DFT results

Task: estimate the r²SCAN result for Mg14GaSi (Amm2).
Answer: gallium 4s density of states at the Fermi energy per eV per gallium atom 0.068, gallium 4p density of states at the Fermi energy per eV per gallium atom 0.37 and silicon 3p density of states at the Fermi energy per eV per silicon atom 0.44

Task: estimate the r²SCAN result for FeRu<sub>4</sub>Al<sub>5</sub> (P4/mmm).
Answer: iron 3d density of states at the Fermi energy per eV per iron atom 0.42, ruthenium 4d density of states at the Fermi energy per eV per ruthenium atom 0.99 and aluminum 3p density of states at the Fermi energy per eV per aluminum atom 0.13